The P(Si) defect in orthorhombic NiSi in #62 was studied in r2SCAN (remark: not checked against measurements), where its lowest principal elastic dipole moment (positive sign: defect expands the lattice) equals -0.5 eV, its intermediate eigenvalue of the elastic dipole tensor (positive for lattice expansion) equals 0.2 eV and its largest principal value of the elastic dipole tensor (positive for lattice expansion) equals 0.3 eV.
Within r2SCAN, the Vac(As) defect in AlAs (most stable geometry for each charge state) (remark: not checked against measurements) is found to have a minimum eigenvalue of the elastic dipole tensor P(q = -1), electron chemical potential at the VBM (positive for a defect that expands the host) of -16.0 eV, an elastic dipole P_mid (intermediate eigenvalue, positive for outward expansion of the crystal), charge -1, E_F = VBM of -16.0 eV and a maximum eigenvalue of the elastic dipole tensor P_ij for q = -1 and E_F = E_VBM (positive = expansive) of -2.0 eV.
The As(Si)–F(i) pair in Si (most stable geometry for each charge state) was studied in r2SCAN (remark: the pair may not be bound), where its minimum eigenvalue of the elastic dipole tensor P(q = +2), electron chemical potential at the VBM (positive for a defect that expands the host) equals 5.4 eV, its elastic dipole P_mid (intermediate eigenvalue, positive for outward expansion of the crystal), charge +2, E_F = VBM equals 5.7 eV and its maximum eigenvalue of the elastic dipole tensor P_ij for q = +2 and E_F = E_VBM (positive = expansive) equals 17.6 eV.
Within r2SCAN, F on N's site next to F on N's site in wurtzite GaN in P63mc (in its lowest form at each charge) (remark: not checked against measurements) is found to have an algebraically smallest eigenvalue of P_ij, the elastic dipole tensor, in the 0 charge state (positive if the crystal expands) of 1.4 eV, a median of the three elastic dipole tensor eigenvalues for the defect with charge 0 (positive when the crystal tends to expand) of 12.4 eV and a highest principal component of the elastic dipole tensor, P_max (charge state 0, positive for expansion of the host) of 19.5 eV.
The S(O) defect in monoclinic O2Zr (most stable geometry for each charge state) was studied in HSEsol (remark: not checked against measurements), where its algebraically smallest eigenvalue of P_ij, the elastic dipole tensor, in the 0 charge state (positive if the crystal expands) equals -5.2 eV, its median of the three elastic dipole tensor eigenvalues for the defect with charge 0 (positive when the crystal tends to expand) equals 6.0 eV and its highest principal component of the elastic dipole tensor, P_max (charge state 0, positive for expansion of the host) equals 21.0 eV.
The Au(Hf) defect in monoclinic HfO2 in #14 (most stable geometry for each charge state) was studied in HSEsol (remark: not checked against measurements), where its minimum eigenvalue of the elastic dipole tensor P(q = -1), electron chemical potential at the VBM (positive for a defect that expands the host) equals 2.0 eV, its elastic dipole P_mid (intermediate eigenvalue, positive for outward expansion of the crystal), charge -1, E_F = VBM equals 6.9 eV and its maximum eigenvalue of the elastic dipole tensor P_ij for q = -1 and E_F = E_VBM (positive = expansive) equals 11.7 eV.
The Sn(Ga)–Vac(O) pair in GaInO4Zn in #10 (ordered cations, ground-state configuration in each charge state) was studied in r2SCAN (remark: the pair may not be bound; not checked against measurements), where its minimum eigenvalue of the elastic dipole tensor P(q = +3), electron chemical potential at the VBM (positive for a defect that expands the host) equals 11.4 eV, its elastic dipole P_mid (intermediate eigenvalue, positive for outward expansion of the crystal), charge +3, E_F = VBM equals 18.1 eV and its maximum eigenvalue of the elastic dipole tensor P_ij for q = +3 and E_F = E_VBM (positive = expansive) equals 31.8 eV.
Within RPBE, the Zr(Ti) defect in C54 Si2Ti in #70 (remark: not checked against measurements) is found to have a lowest principal elastic dipole moment (positive sign: defect expands the lattice) of 5.6 eV, an intermediate eigenvalue of the elastic dipole tensor (positive for lattice expansion) of 7.2 eV and a largest principal value of the elastic dipole tensor (positive for lattice expansion) of 7.7 eV.
Within r2SCAN, the Be(Si) defect in alpha-quartz O2Si (most stable geometry for each charge state) (remark: the spin is unsure; depends on the cell's size; not checked against measurements) is found to have an algebraically smallest eigenvalue of P_ij, the elastic dipole tensor, in the 0 charge state (positive if the crystal expands) of -9.2 eV, a median of the three elastic dipole tensor eigenvalues for the defect with charge 0 (positive when the crystal tends to expand) of 4.4 eV and a highest principal component of the elastic dipole tensor, P_max (charge state 0, positive for expansion of the host) of 9.8 eV.
The Br(i) defect in beta-Ga2O3 (in the most stable geometry along its diffusion pathway) was studied in PBEsol (remark: not checked against measurements), where its minimum eigenvalue of the elastic dipole tensor P(q = +1), electron chemical potential at the VBM (positive for a defect that expands the host) equals 17.8 eV, its elastic dipole P_mid (intermediate eigenvalue, positive for outward expansion of the crystal), charge +1, E_F = VBM equals 19.6 eV and its maximum eigenvalue of the elastic dipole tensor P_ij for q = +1 and E_F = E_VBM (positive = expansive) equals 38.6 eV.
Within PBEsol, the Cr(Co) defect in alpha-Co (remark: the same calculation in RPBE missed its lab check) is found to have a lowest principal elastic dipole moment (positive sign: defect expands the lattice) of -2.1 eV, an intermediate eigenvalue of the elastic dipole tensor (positive for lattice expansion) of 0.0 eV and a largest principal value of the elastic dipole tensor (positive for lattice expansion) of 0.0 eV.
Within r2SCAN, Ge on Al's site next to interstitial N in wurtzite AlN in P63mc (in its lowest form at each charge) (remark: not checked against measurements) is found to have a minimum eigenvalue of the elastic dipole tensor P(q = -2), electron chemical potential at the VBM (positive for a defect that expands the host) of 11.7 eV, an elastic dipole P_mid (intermediate eigenvalue, positive for outward expansion of the crystal), charge -2, E_F = VBM of 17.6 eV and a maximum eigenvalue of the elastic dipole tensor P_ij for q = -2 and E_F = E_VBM (positive = expansive) of 28.3 eV.